Calculated properties

When tetragonal Ga2PN (space group P-4m2, No. 115) is calculated with PBE, the E_mix (ref. GaP and GaN, both F-43m) is 229.2 meV/atom.